DFT results

formula, system, functional, remark, result
"tetragonal Hf₀.₅Zr₀.₅O₂:La,Ta (P42/nmc, 3.12% La and 3.12% Ta relative to all cations)", "relaxed lattice parameters and positions (zero stress), one Hf₁₅Zr₁₅LaTaO₆₄ SQS, no configurational averaging", r2SCAN+rVV10, -, average QTAIM atomic charge of La 2.15 e; average QTAIM atomic charge of Hf 2.74 e; average QTAIM atomic charge of Zr 2.70 e; average QTAIM atomic charge of Ta 3.00 e; average QTAIM atomic charge of O -1.35 e
bare W(110) slab, "reaction Ru(EtCp)2 → C14H17Ru* + H* (by C-H scission; Ru(EtCp)2 = bis(ethylcyclopentadienyl)ruthenium) at a full inhibitor layer of acetic acid (bound by AcOH → C2H3O2* + ½ H2; 7.4 per nm²), less one molecule per cell,, 10 Pa gas pressure, 1.48 nm² cell", transition-state theory on r2SCAN+rVV10, not checked against measurements; assumes that the H is carried off; with estimated vibrations, "common logarithm of the net per-site reaction rate in s⁻¹ at 150 °C, competition from other reactions ignored -13.5; common logarithm of the net per-site reaction rate in s⁻¹ at 250 °C, competition from other reactions ignored -11.3; common logarithm of the net per-site reaction rate in s⁻¹ at 350 °C, competition from other reactions ignored -9.7"
amorphous oxide with a metal composition of In:Ga:Zn = 3:1:2, "O atom (neighbours In at 2.03 Å (which has 5 O), Ga at 2.08 Å (4 O), In at 2.14 Å (6 O), In at 2.19 Å (6 O); H at 2.29 Å; 2.29 Å from the defect) at interstitial H (charge -1; as H on metal; nearest metals Ga at 1.8 Å, In at 1.8 Å, Zn at 2.9 Å, In at 3.0 Å and In at 3.3 Å)", HSE06 on r2SCAN geometries, such values missed their lab check; a learned potential made the glass; usually not the lowest form at this charge, oxygen-17 quadrupolar coupling C_Q -2.72 MHz; quadrupole asymmetry parameter η 0.45
isolated neutral Ta–Tl atom pair, "lowest-lying state found, measured from the free-atom dissociation limit", scalar-relativistic LDA, not checked against measurements, E_int at R = 0.45 Å 7772.2 eV; E_int at R = 0.5 Å 5432.2 eV; E_int at R = 0.6 Å 2777.8 eV; E_int at R = 0.7 Å 1536.2 eV; E_int at R = 0.8 Å 888.2 eV; E_int at R = 0.9 Å 531.7 eV